DFT results

Formula, Space group, Theory, Result
Hg4B6O13, #217, DD-r²SCANH with spin-orbit coupling, lowest direct band-to-band transition energy minus band gap in DD-r2SCANH 0.03 eV
CaYRu4Si4, #123, r2SCAN, enthalpy of formation -0.87 eV/atom